disordered RuO2/Ru(0001) with 3.8 OH nm⁻², a stand-in for ruthenium's native oxide, reaction OH* + H2 → H* + H2O, slab cell with a surface area of 1.57 nm² by optB88-vdW//r2SCAN+rVV10 (remark: r2SCAN+rVV10 missed its lab check on barriers; its electronic state is in doubt; one patch of a glass that a learned potential made) -> ΔE‡ (from the adsorbed state) 0.61 eV, apparent activation energy relative to the separated reactants 0.46 eV
otherwise H-covered 4H-SiC(000-1) with bilayer steps, reaction CH3* + H* → CH4(g) (recombinative desorption) at an atom of a step's edge and the lower terrace's nearest (Si-CH3 and C-H), 2.62 nm² cell by HSE06-D3(BJ)//r2SCAN+rVV10 (remark: r2SCAN+rVV10 missed its lab check on barriers; a state with two lone dangling bonds may have a lower, spin-polarized form) -> Ea 3.30 eV, reverse activation energy from the adsorbed products 0.11 eV, maximum uphill energy along the full pathway through desorption, from any state to any later one 3.44 eV
(111) surface of silicon with one H atop every top-layer Si atom, etch step (*Si)3SiH + H2O(g) + H2O(g) → (*Si)2SiH(OH) + *SiH + H2O(g) (H2O breaking the Si-Si back bond, with a second H2O as the proton's relay), A = 1.15 nm² per surface cell by rev-vdW-DF2//r2SCAN+rVV10 (remark: r2SCAN+rVV10 missed its lab check on barriers) -> ΔE‡ relative to the adsorbed state 2.18 eV, ETS relative to the separated reactants 1.73 eV, reverse activation energy from the adsorbed products 1.94 eV
amorphous Al2O3 with 7.2 OH per nm², reaction [C5H7O2]* + Mo(C6H6)2 → [C5H7O2]Mo(C6H6)* + C6H6 at a full inhibitor layer of acetylacetone (enol) (bound by Hacac + OH* → C5H7O2* + H2O; 3.6 per nm²), less one molecule per cell,, 1.11 nm² cell by rev-vdW-DF2//r2SCAN+rVV10 (remark: not checked against measurements; a lower path may exist; an unconfirmed saddle; one patch of a glass that a learned potential made; the slab has a lower form) -> ΔE‡ (from the adsorbed state) 2.35 eV
a-HfO2 (6.7 OH/nm²), reaction O-H* + Hf(NO3)4 → O-Hf(NO3)3* + HNO3, slab cell with a surface area of 1.19 nm² by rev-vdW-DF2//r2SCAN+rVV10 (remark: r2SCAN+rVV10 missed its lab check on barriers; a lower, reacted state exists; one patch of a glass that a learned potential made) -> ΔE‡ (from the adsorbed state) 0.89 eV
otherwise hydrogen-terminated silicon (001)-(2×1) with one germanium atom just below the adsorption site, reaction Cl* + H* → HCl(g) (recombinative desorption) at the two atoms of one dimer (Si-Cl and Si-H), lateral cell area of 2.36 nm² by ωB97M-V//r2SCAN+rVV10 (remark: r2SCAN+rVV10 missed its lab check on barriers; no saddle was found) -> Ea 3.17 eV
α-cristobalite SiO2(101) with 4.9 single silanols per nm², reaction O-AlMe2* + O3 → O-AlMe(CH2-OOOH)* (oxidant's insertion; following O-H* + AlMe3 → O-AlMe2* + CH4; the grafted Al is bonded to one O and one OH of the surface), 1.63 nm² cell by RPBE//r2SCAN+rVV10 (remark: not checked against measurements; a lower path may exist; one determinant describes ozone poorly) -> transition-state energy relative to the adsorbed state 0.91 eV, TS energy vs. separated reactants 0.87 eV, reverse barrier 1.81 eV
bare TiN(100), reaction SiH(NMe2)3 → SiH(NMe2)2* + NMe2* (dissociative adsorption), 1.16 nm² cell by rev-vdW-DF2//r2SCAN+rVV10 (remark: r2SCAN+rVV10 missed its lab check on barriers; its electronic state is in doubt) -> transition-state energy relative to the adsorbed state 0.21 eV, TS energy vs. separated reactants -0.84 eV, reverse barrier 0.05 eV, overall energy barrier (largest rise from any state to a later one) 0.21 eV
Ge(001)-(2×1)-H surface, reaction GaCl3(g) + H* → GaCl2* + HCl(g) (exchange with a surface group; the two bonds swap partners) at a surface Ge atom, lateral cell area of 2.56 nm² by RPBE//r2SCAN+rVV10 (remark: not checked against measurements; a lower path may exist) -> transition-state energy relative to the adsorbed state 1.01 eV, TS energy vs. separated reactants 1.13 eV, reverse activation energy from the adsorbed products 0.75 eV, maximum uphill energy along the full pathway through desorption, from any state to any later one 1.13 eV
H-terminated GaN(0001) apart from the reaction site, reaction NH2* + H* → NH3(g) (recombinative desorption) at two neighbouring top atoms (B-NH2 and Ga-H), H on 3 of every 4 surface atoms, 1.05 nm² slab cell by rev-vdW-DF2//r2SCAN+rVV10 (remark: r2SCAN+rVV10 missed its lab check on barriers; the reference surface relaxed to a lower form) -> Ea 1.21 eV, reverse activation energy from the adsorbed products 0.51 eV, maximum uphill energy along the full pathway through desorption, from any state to any later one 1.86 eV
hydroxylated (0001) slab of hexagonal La2O3 bearing 10.0 OH per square nanometer of surface, reaction OH* + MeSO3H → O3SMe* + H2O (surface group's replacement), lateral cell area of 1.20 nm² by r2SCAN+rVV10 (remark: not checked against measurements; no saddle was found; the product isn't quite the equation's) -> barrier height with respect to the start of the path 0.00 eV, maximum uphill energy along the full pathway through desorption, from any state to any later one 0.22 eV
a-MgSiO3, reaction Mg-O + H2O → Mg-OH + H-O of one molecule with one Mg-O bond, one 1.91 Å bond, chosen for its low-lying saddle point, between the attacked Mg (bonded to 5 O) and the leaving O (bonded to 1 Si and 2 Mg, at 88° and 170° to the bond) by r2SCAN+rVV10 (remark: barely checked against measurements; a learned potential made the glass; other bonds change too; probably about 0.2 eV too low, to judge by coupled cluster on molecules; the search is unsure in glasses with a metal; includes the molecule's move from another atom, where it may react more easily; the attacked bond doesn't fully break) -> E_act with respect to the molecule's most favorable state next to the bond 0.58 eV
clean (0001) facet of Ru, reaction benzotriazole → C6H5N3* (with its ring open), slab cell with a surface area of 1.01 nm² by r2SCAN+rVV10 (remark: this method missed its lab check on barriers) -> ΔE‡ (from the adsorbed state) 0.22 eV, apparent activation energy relative to the separated reactants -2.93 eV
clean (110) facet of W, reaction MoOF4 → MoF4* + O* at a full inhibitor layer of acetylacetone (enol) (bound by Hacac → C5H7O2* + ½ H2; 2.7 per nm²), slab cell with a surface area of 1.48 nm² by optB88-vdW//r2SCAN+rVV10 (remark: not checked against measurements; from a constrained structure, not a true saddle; the adsorbed precursor is ionized, so this holds only at about one per cell) -> ΔE‡ (from the adsorbed state) 1.77 eV
β-Si3N4(0001) surface with 6.0 NH2/nm² and 6.0 NH/nm², reaction N-H* + Ti(NMe2)4 → N-Ti(NMe2)3* + HNMe2 (first ligand exchange), lateral cell area of 1.50 nm² by ωB97M-V//r2SCAN+rVV10 (remark: r2SCAN+rVV10 missed its lab check on barriers) -> transition-state energy relative to the adsorbed state 1.36 eV, TS energy vs. separated reactants 0.45 eV, reverse activation energy from the adsorbed products 0.61 eV
clean (111) facet of Pt, reaction Mo(MeCp)(CO)2(NO) → Mo(MeCp)(CO)(NO)* + CO* (Mo(MeCp)(CO)2(NO) = dicarbonyl(methylcyclopentadienyl)(nitrosyl)molybdenum), slab cell with a surface area of 1.07 nm² by RPBE//r2SCAN+rVV10 (remark: r2SCAN+rVV10 missed its lab check on barriers; a lower path may exist; its electronic state is in doubt) -> ΔE‡ (from the adsorbed state) 0.30 eV, apparent activation energy relative to the separated reactants -0.26 eV